DFT results

Crystal  Space group  Theory  Lower of the electron and hole barriers from InP (HSE06, most stable facet) [eV]
Ruddlesden-Popper SrNdCoO4(110) surface  I4mm  band alignment (HSE06, as a correction to r²SCAN)  0.48